Within DFT-r2SCAN, the ScLuY2O6 (010) surface in P21/c (8.2 Å film) is found to have a calculated VBM–CBM gap of 3.75 eV.
Within DFT-PBEsol, TiHfMgO5 in Cmc21 is found to have a calculated VBM–CBM gap of 3.25 eV.
Within DFT-HSE06, the Ga6La (101) surface in P4/nbm (7.1 Å film) is found to have a calculated VBM–CBM gap of 0.00 eV.
the Cu2BeI4 (101) surface in I-42m (10.5 Å film) was studied in DFT-HSE06, where its calculated VBM–CBM gap equals 3.97 eV.